Simulation summary

Ga$_\text{Ge}$ in La$_{2}$Co$_{2}$GeSi (space group P4mm) (1/4 substitution) was studied in HSE, where its DOS near E$_{F}$ (about ±0.4 eV) equals 0.417 states/eV per atom, its electron spin polarization in an energy window around E$_{F}$ equals 4.80 %, its net magnetic moment of the simulation cell (spin only) equals 8.838 μB and its maximum local spin moment equals 1.618 μB.

HfZr$_{2}$Ti$_{3}$Sn$_{3}$ (space group Amm2) was studied in r²SCAN+SOC, where its mean atomic volume equals 21 Å^3/atom.